At the optPBE-vdW level, monoclinic Cs2Be2BrCl5 in Cm shows a ΔE_mix vs. C2/m CsBeCl3 and C2/m CsBeBr3 of 3.977 meV atom⁻¹.
At the DFT-HSE06 level, triclinic Cs2Be2Br3Cl3 in P1 (remark: doubtful: it includes the strain energy of another functional's geometry) shows a ΔE_mix vs. C2/m CsBeCl3 and C2/m CsBeBr3 of -4.465 meV atom⁻¹.